First-principles data

compound; theory; remark; result
NiAl(110) on top of SrO-ended SrTiO3(001); r2SCAN+rVV10; this method failed a lab check: a work of adhesion's change between two substrates; "work of separation 1.00 J/m²; work of adhesion (at most twice the metal's surface energy) 1.00 J/m²; contact angle 120 degrees"
ZrO2(11-1) (P21/c)/ScNbO4(11-1) (P2/c) interface; r2SCAN+rVV10; -; "work of separation 2.06 J/m²; shortest distance across 1.88 Å; interface dipole -0.23 eV"
In0.25Al0.75P–Ge heterointerface, coherently strained to (110)-oriented GaAs; HSE06 with spin–orbit coupling; -; "hole barrier from the first layer into the second -1.484 eV; calculated first layer's gap 2.154 eV; calculated second layer's gap 0.711 eV"
Si(111) with a HfRh overlayer; r2SCAN with HSE06 band edges; this method failed its lab check; "electron barrier 0.51 eV; hole barrier 0.61 eV"